DFT results

rubidium hexafluoroscandate (Fm$\bar{3}$m, No. 225) by PET-MAD-S 1.6 (machine-learned potential) -> heat of formation -3.54 eV/atom
MgCdCl2 (C2/m) by RPA@r²SCAN (remark: doubtful: it includes the strain energy of another functional's geometry) -> heat of formation -1.47 eV/atom
BaHfPb2O6 (F-43m) by AM05 -> heat of formation -2.03 eV/atom
ordered Sn$_{0.25}$Ge$_{0.75}$Te (R$\bar{3}$m, No. 166) by SevenNet-0 (machine-learned potential) -> heat of formation -0.16 eV/atom
Mn$_{2}$Fe$_{5}$Co$_{3}$ (P2/m, No. 10) by r2SCAN (remark: doubtful: it includes the strain energy of another functional's geometry) -> heat of formation 0.28 eV/atom
Rb$_{3}$Na$_{3}$Cd$_{6}$AsP$_{5}$ (P31m, No. 157) by r²SCAN+D4 (remark: doubtful: it includes the strain energy of another functional's geometry) -> heat of formation -0.41 eV/atom
C5H4Cl2OS2 (C2/c) by rVV10 -> heat of formation -0.27 eV/atom
CsNa$_{2}$TaSe$_{3}$S (Cm, No. 8) by LAK (remark: doubtful: it includes the strain energy of another functional's geometry) -> heat of formation -1.31 eV/atom
Y$_{2}$S$_{2}$Se (Immm, No. 71) by PBEsol -> heat of formation -2.06 eV/atom
Cr$_{5}$Co (Cmmm, No. 65) by PBEsol (remark: not the ground state) -> heat of formation 0.09 eV/atom
NaPbTiBiO6 (F-43m) by PBEsol -> heat of formation -1.73 eV/atom
BaTa$_{7}$O$_{9}$ (P4/mmm, No. 123) by MACE-MPA-0 (machine-learned potential) -> heat of formation -2.35 eV/atom
PbSn2Se3 (P-3m1) by r2SCAN -> heat of formation -0.50 eV/atom
HgBe6Te7 (I-4m2) by MACE-MPA-0 (machine-learned potential) -> heat of formation -0.33 eV/atom
Cd4GeTe5 (R-3m) by r2SCAN -> heat of formation -0.33 eV/atom
SrFe2Se4 (I4/m) by r2SCAN (remark: doubtful) -> heat of formation -0.79 eV/atom
BaY$_{2}$O$_{2}$ (I4/mmm, No. 139) by r2SCAN -> heat of formation -2.55 eV/atom
V$_{2}$RhPt (Cmmm, No. 65) by HSE06 (remark: doubtful: it includes the strain energy of another functional's geometry) -> heat of formation -0.58 eV/atom
Zr$_{6}$RuRh (I4/mmm, No. 139) by r²SCAN+rVV10 -> heat of formation -0.37 eV/atom
SnTe$_{3}$ (P4/nmm, No. 129), P4/nmm before relaxation by r2SCAN (remark: doubtful: it includes the strain energy of another functional's geometry) -> heat of formation -0.08 eV/atom
Sc$_{3}$AsS (P2$_{1}$/m, No. 11) by LDA (remark: doubtful: it includes the strain energy of another functional's geometry) -> heat of formation -1.45 eV/atom
In$_{2}$SnF$_{6}$ (C2/m, No. 12) by r2SCAN -> heat of formation -2.36 eV/atom
YCuPbS$_{3}$ (P2$_{1}$/m, No. 11) by PBEsol (remark: doubtful: it relaxed to a cell whose proportions differ from the given one's by over 8%) -> heat of formation -1.17 eV/atom
Mg$_{2}$ScPt$_{9}$ (R$\bar{3}$m, No. 166) by PBEsol -> heat of formation -0.51 eV/atom
Ir5GaAl4 (P4/mmm) by RPA@r²SCAN -> heat of formation -0.87 eV/atom
VMo$_{2}$Se$_{2}$Te$_{4}$ (P3m1, No. 156) by rVV10 -> heat of formation -0.31 eV/atom
BaInAlO$_{4}$ (I4mm, No. 107) by SevenNet-l3i5 (machine-learned potential) -> heat of formation -2.20 eV/atom
SrAgAs (Immm, No. 71) by PET-MAD-S 1.6 (machine-learned potential) -> heat of formation -0.78 eV/atom
Ni$_{5}$Cu$_{2}$Al$_{7}$ (Cmmm, No. 65) by AM05 (remark: doubtful: it includes the strain energy of another functional's geometry) -> heat of formation -0.56 eV/atom
MgIr$_{2}$N$_{6}$ (Cmmm, No. 65) by MS1 (remark: doubtful: it includes the strain energy of another functional's geometry) -> heat of formation 1.11 eV/atom
ordered Cs$_{2}$CuP$_{0.5}$Sb$_{0.5}$ (Amm2, No. 38) by PET-OMat-S (machine-learned potential) -> heat of formation -0.31 eV/atom
TiCoPtAl (F$\bar{4}$3m, No. 216) by PBEsol -> heat of formation -0.77 eV/atom